At the DFT-LDA level, ordered Hf₀.₇₅Ti₀.₂₅Se₂ (R3̄m) shows a reflectance at 589 nm of 38.73 %, an index of refraction at 589 nm of 2.465, an extinction coefficient at 589 nm of 2.022, an index of refraction at 193 nm of 1.883 and an extinction coefficient at 193 nm of 1.904.
According to SOGGA, C₄H₅N₃O₅ (P1̄) (remark: doubtful) has a conduction-band effective mass of 5.28 m_e.
According to GGA-PBEsol, orthorhombic copper zinc silicon sulfide (uniaxial strain ∥ [001]: +0.75%) has a median energy of optical transitions of 5.379 eV, an E_strain of 0.414 meV atom⁻¹ and a longitudinal stress in uniaxial tension (+) or compression (−) of 1.089 GPa.
At the BEEF-vdW level, Cs₂IrCl₄IBr (I4mm) (remark: doubtful: it includes the strain energy of another functional's geometry) shows an enthalpy of formation of -1.3 eV atom⁻¹.